Formula	Symmetry	Functional	Remark	Result
BiMoO4Cl	No. 12	HSE06+D3	-	cell volume per atom 15.6 Å³/atom
SmPdCu4	R3m	BEEF-vdW	4f moments left out	magnetic moment 0.00 μB/atom